DFT results

low-density amorphous InGaZnO4 (5.24 g/cm³), Ga atom (with a share of the trapped electrons; neighbours O at 1.90, 1.92 and 1.96 Å; nearest metal In at 2.70 Å; 2.69 Å from the defect) at interstitial H (charge -1; as a hydroxyl; nearest metals Zn at 2.4 Å, Zn at 2.4 Å, Ga at 2.7 Å, In at 3.0 Å and Zn at 3.4 Å) by HSE06 on r2SCAN geometries (remark: such values missed their lab check; a learned potential made the glass; metals trap two of the electrons, and in HSE06 such forms are almost never as stable as charge +1; includes a lasting rearrangement of the glass) → NQCC C_Q for Ga-71 18.3 MHz, quadrupole asymmetry parameter η 0.77
a-SiO2 terminated by OH at an areal density of 4.1 nm⁻², band of the O-H stretch of OH bonded to Si (2 modes per cell) at the reacting site before the step O-H* + SiH3(NiPr2) → O-SiH3* + HNiPr2, 1.5 nm² per periodic cell by rev-vdW-DF2 (remark: such values missed their lab check in r2SCAN+rVV10; one small patch, and a learned potential made the glass) → intensity-weighted centroid of the harmonic frequencies 3717 1/cm